* Ti2CoNiSi2 (R3m), +3% biaxial strain in the (0001) plane, other dimensions held: GGA-PBEsol (remark: doubtful: the average over energy may be far from the value at the Fermi level itself, and can even change the other way) density of states N(E) averaged over approximately EF ± 0.2 eV 0.746 states/eV per atom
* NaMoTl2F6 (sodium molybdenum thallium fluoride) (Fm-3m, cubic): r2SCAN meta-GGA highest spin moment of any atom 2.561 μ_B
* TiVGe2Si2 (F222): GGA-PBEsol min. optical phonon freq. at Γ (imag. as negative) 117.4 1/cm
* NbAl8 (I4/mmm): optPBE-vdW density of states N(E) averaged over approximately EF ± 0.2 eV 0.608 states/eV per atom
* Cd6Co (R-3): SevenNet-l3i5 (machine-learned potential) elastic stiffness c44 4.95 GPa, Poisson's ratio (Hill) 0.467, longitudinal sound velocity vl (polycrystalline) 2.802 km s⁻¹, isotropic aggregate VS 0.701 km s⁻¹, elastic-constant Debye temperature TD 87.70 K
* Sr2Zn3Al5 intermetallic (P-4m2, tetragonal), +3% biaxial (110) strain at constant perpendicular cell length: r2SCAN meta-GGA total energy per atom referenced to zero strain 15.06 meV per atom, mean in-plane stress (negative in compression) 3.690 GPa
* U2Pt2In intermetallic (P4/mbm, tetragonal): GGA-PBEsol (remark: not the ground state) net spin moment 0.67 Bohr magnetons per atom
* LiGaCl4 (I-4): GGA-PBEsol volume 26.6 Å³ per atom
* ordered AuCd0.5Zn0.5 (P4/mmm, tetragonal), relaxed from Cmmm: SCAN (remark: doubtful) ⟨vF⟩ 14.61 10⁵ m/s
* MnPd5 intermetallic (Amm2, orthorhombic): PET-OMat-S (machine-learned potential) volume 15.2 Å³ per atom
* IrTeBr (P3m1, trigonal): vdW-DF min. optical phonon freq. at Γ (imag. as negative) 102.4 1/cm
* C4Cl3CoO4Sn (R3, rhombohedral): rVV10 min. optical phonon freq. at Γ (imag. as negative) 53.27 1/cm
* ordered In0.25Al0.75Sb0.75As0.25 (P3m1, trigonal), (11-20) plane strained biaxially by -1%: r2SCAN meta-GGA out-of-plane strain ε⊥ for the (11-20) orientation 0.682 %
* Rh2Ni3 intermetallic (Immm, orthorhombic): PET-OMat-S (machine-learned potential) volume 12.2 Å³ per atom
* HfTi2Cr2N5 (R3m), +1.6% biaxial strain in the (0001) plane: r2SCAN meta-GGA density of states N(E) averaged over approximately EF ± 0.2 eV 0.262 states/eV per atom, electron spin polarization in an energy window around EF -12.52 %, highest spin moment of any atom 2.541 μ_B, total energy per atom referenced to zero strain 8.564 meV per atom, mean in-plane stress (negative in compression) 8.637 GPa
* CeSF (P4/nmm, tetragonal): GGA-PBEsol E_form -2.92 eV/atom
* Ta4Ge3P (R-3m, rhombohedral): GGA-PBEsol min. optical phonon freq. at Γ (imag. as negative) 69.60 1/cm
* In4Pb intermetallic (P-3m1, trigonal): GGA-PBEsol volume 26.7 Å³ per atom
* Ti4PbSiC2 (P-6m2): r2SCAN meta-GGA density of states N(E) averaged over approximately EF ± 0.2 eV 0.399 states/eV per atom, VRH shear modulus G 103.0 GPa, Young's modulus (Voigt–Reuss–Hill average) 251.9 GPa, elastic stiffness c11 290.8 GPa, elastic stiffness c12 82.03 GPa, elastic stiffness c13 82.02 GPa
* RbSbTe2 (R3m, rhombohedral): GGA-PBEsol (remark: without LO-TO splitting) top zone-centre optical mode 154 1/cm
* Sc5Bi4S (scandium bismuth sulfide) (I4/mmm, tetragonal): HLE17 density of states N(E) averaged over approximately EF ± 0.2 eV 0.353 states/eV per atom
* Mg2YSbO6 (R3, rhombohedral), under +1.2% shear between [0001] and [1-100]: HSE06 hybrid DFT electron band mass 0.43 m₀
* PdPbI6 (R-3m), -0.75% biaxial strain in the (0001) plane: PBEsol+DMFT highest long-lived on-site d-electron moment in the paramagnetic (PM) phase 0.015 μ_B, largest instantaneous d-shell magnetic moment 0.794 μ_B, ratio of the quasiparticle effective mass to the band mass 1.006
* TiPt2Al intermetallic (P4/mmm, tetragonal): PET-MAD-S 1.6 (machine-learned potential) min. optical phonon freq. at Γ (imag. as negative) 73.60 1/cm
* C20H16Cl4Cu4P4 (P-1, triclinic): rVV10 calculated band gap Eg 1.51 eV
* wurtzite ZnO, under +1.5% shear between [11-20] and [1-100]: DFT-LDA directional harmonic mean hole mass ⟨1/mh*⟩⁻¹ 0.474 m₀, total energy per atom referenced to zero strain 0.334 meV per atom, τ_shear 0.622 GPa [lab value: unstrained ZnO (P63mc): hole mass 0.59 m_e (overall value)]
* BeHgSnSe4 (beryllium mercury tin selenide) (I-4, tetragonal): r²SCAN+D3(BJ) (remark: doubtful: it includes the strain energy of another functional's geometry) E_form -0.50 eV/atom
* UPt2In intermetallic (I4/mmm, tetragonal), +3% biaxial (001) strain at constant perpendicular cell length: HISS density of states N(E) averaged over approximately EF ± 0.4 eV 0.459 states/eV per atom, highest spin moment of any atom 1.956 μ_B
* Sc2CoGaGe (scandium cobalt gallium germanide) (C2/m, monoclinic): SG4 density of states N(E) averaged over approximately EF ± 0.2 eV 0.681 states/eV per atom
* Ru3Co2Al5 intermetallic (R-3m, rhombohedral), P = 12 GPa: OFR2 calculated band gap Eg 0.00 eV
* ordered Ti2MnRh2AuAl1.5Ga0.5 (Fmm2, orthorhombic), uniaxially strained by +3% along [010]: HSEsol calculated band gap Eg 0.00 eV
* Al3AsSb2 (Cm, monoclinic), lattice parameters set to Ga3AsSb2 values: GGA-PBEsol avg. NN distance rNN 2.712 Å, mean radius of the first coordination shell around the aluminum site 2.956 Å